At the HSE06 level, Rh₈Cu [No. 139] (remark: doubtful: it includes the strain energy of another functional's geometry) shows an enthalpy of formation of 0.07 eV per atom.

At the HSE06 level, a 2D sheet of ScTl₅S₄ [No. 12] (1-layer slab) shows an effective mass of electrons of 0.26 m_0.

At the v2-sregTM level, a neutral Mg-on-La antisite defect (MgLa) in Ca₃Mg₈La [No. 160] (supercell size: 48 atoms) shows a DOS within ~0.4 eV of EF of 0.717 states/eV per atom.

At the PET-OMat-S (machine-learned potential) level, a Zn dopant on a Sn site (ZnSn) in Nb₆IrSn [No. 200] (1/4 substitution) shows an energy of substitution of 0.50 eV.

At the PBEsol level, a Hf dopant on a Zr site (HfZr) in PbZrO₃ [No. 55] (1/8 substitution) shows a calculated largest energy gap near the Fermi level of 2.672 eV and a calculated E_LUMO − E_HOMO of 2.672 eV.

At the LDA level, the (110) surface of ZrV2Ru3 [P4/mmm] (8.4 Å film) shows a calculated Eg of 0.00 eV.

According to PBEsol, a neutral Ge-on-As antisite defect (GeAs) in SrRh₆GeAs₃ [No. 187] (33-atom cell, chemical potentials of the pure elements) has a formation energy E_f of -0.08 eV.

According to HSE06, a neutral Sn-on-Te antisite defect (SnTe) (7-fold site) in Cs₂BaSn₂Te₄ [No. 12] (supercell size: 27 atoms) has a calculated largest energy gap near the Fermi level of 0.825 eV, a calculated E_LUMO − E_HOMO of 0.825 eV, a net spin magnetic moment per cell of 2 μ_B and a maximum atom-resolved spin moment of 0.654 μ_B.